Simulation summary

WHf3O8 (Cmmm)
functional: DFT-PBEsol
remark: doubtful: the average over energy may be far from the value at the Fermi level itself, and can even change the other way
average DOS within approximately ±0.4 eV of the Fermi level: 0.507 states/eV per atom

Ge4SnSe5 (I4/mmm)
functional: DFT-PBEsol
volumetric mass density: 5.909 g/cm3
average nearest-neighbor distance: 2.733 Å
a-axis lattice constant: 3.999 Å
unit-cell parameter c: 28.26 Å
⟨d_NN⟩ (Ge site, 6-fold coordination): 2.818 Å

L12 LaPd3 (Pm-3m)
functional: DFT-PBE
remark: doubtful
volumetric mass density: 10.05 g/cm3

W2Mo2S3Se5 (P3m1), at 6 GPa
functional: HSE06@PBE
calculated smallest direct gap: 2.049 eV